Zr₂PdAl (space group #123), (110) surface plane, 4.2 Å slab by MACE-MPA-0 (machine-learned potential) => E_surf 1.50 J/m²
BaSrCdPBi (space group #36), (100) surface plane, 9.2 Å slab by rMS-RPBEl (remark: doubtful: it includes the strain energy of another functional's geometry) => E_surf 0.54 J/m²
orthorhombic chromium monoboride, (100) surface plane, 5.8 Å slab by PBEsol => E_surf 4.58 J/m²
Au₃InSb₂ (space group #139), (110) surface plane, 11.2 Å slab by HSE06 (remark: doubtful: it includes the strain energy of another functional's geometry) => E_surf 0.38 J/m²
MnFeB₂ (space group #38), (010) surface plane, 8.7 Å slab by MS-PBEl (remark: doubtful: it includes the strain energy of another functional's geometry) => E_surf 3.19 J/m²
MgCd₂Se₃ (space group #164), (10-10) surface plane, 10.3 Å slab by r2SCAN => E_surf 0.77 J/m²
HfAgZn (space group #107), (110) surface plane, 10.8 Å slab by LDA (remark: doubtful: it includes the strain energy of another functional's geometry) => E_surf 1.64 J/m²
BaPdSn3 (space group I4mm), (100) surface, 4.9 Å film by PBEsol => E_surf 0.73 J/m²
Pd₆Ge₂S (space group #189), (10-10) surface plane, 6.0 Å slab by r2SCAN => E_surf 1.43 J/m²
YSc₂Sb₃ (space group #139), (100) surface plane, 8.4 Å slab by PBEsol => E_surf 1.11 J/m²
potassium difluoroiodate (KIO₂F₂) (space group #29), (100) surface plane, 8.3 Å slab by SevenNet-l3i5 (machine-learned potential) => E_surf 0.23 J/m²
MgZn2N2 (space group P-3m1), (11-20) surface, 6.6 Å film by PET-OMat-S (machine-learned potential) => E_surf 1.06 J/m²
In3GaN4 (space group R-3m), (11-20) surface, 8.0 Å film by vdW-DF2 (remark: doubtful: it includes the strain energy of another functional's geometry) => E_surf 0.93 J/m²
SrLaCo (space group Cmcm), (001) surface, 5.9 Å film by PBEsol => E_surf 0.56 J/m²
La₂PtSi₂ (space group #12), (010) surface plane, 6.4 Å slab by TM (remark: doubtful: it includes the strain energy of another functional's geometry) => E_surf 1.54 J/m²
V3Mn2Co (space group P4/mmm), (110) surface, 8.1 Å film by r2SCAN (remark: doubtful: it includes the strain energy of another functional's geometry) => E_surf 2.92 J/m²
NbNi₂Al₃ (space group #123), (110) surface plane, 4.0 Å slab by PET-OMat-S (machine-learned potential) => E_surf 1.64 J/m²
V₂WSi₂ (space group #127), (100) surface plane, 16.1 Å slab by LDA (remark: doubtful: it includes the strain energy of another functional's geometry) => E_surf 2.83 J/m²
SrYSe2F (space group P4/nmm), (100) surface, 10.1 Å film by PET-MAD-S 1.6+D3(BJ) (machine-learned potential) => E_surf 0.95 J/m²
Ti4Fe5Al (space group P4/mmm), (110) surface, 6.2 Å film by r2SCAN (remark: doubtful) => E_surf 2.34 J/m²
TeSO₄ (space group #46), (100) surface plane, 9.9 Å slab by r2SCAN => E_surf 0.46 J/m²
MnAl₂ (space group #70), (010) surface plane, 3.9 Å slab by PET-OMat-S (machine-learned potential) => E_surf 1.85 J/m²
CaHOF (space group #31), (100) surface plane, 10.6 Å slab by HISS (remark: doubtful: it includes the strain energy of another functional's geometry) => E_surf 0.81 J/m²
BaScZn₂ (space group #123), (110) surface plane, 5.0 Å slab by r2SCAN => E_surf 0.72 J/m²